DFT results

## clean TiN(100) surface, Mo(CO)6 adsorbed on a full inhibitor layer of benzaldehyde (bound by benzaldehyde → benzaldehyde*; 2.2 per nm²), less one molecule per cell,, 1.78 nm² slab cell, gas phase at 10 Pa
transition-state theory on optB88-vdW//r2SCAN+rVV10 results
remark: not checked against measurements; its electronic state is in doubt; with estimated vibrations
log10 θ_mol,eq (fractional, non-reactive) at 250 °C: -4.4

## Cu(111) (clean surface), dimethylbis(methylcyclopentadienyl)hafnium adsorbed on a full inhibitor layer of butanethiol (bound by BuSH → C4H9S* + ½ H2; 6.1 per nm²), 1.48 nm² slab cell, gas phase at 10 Pa
transition-state theory on r2SCAN+rVV10 results
remark: not checked against measurements; with estimated vibrations
log10 θ_mol,eq (fractional, non-reactive) at 250 °C: -10.9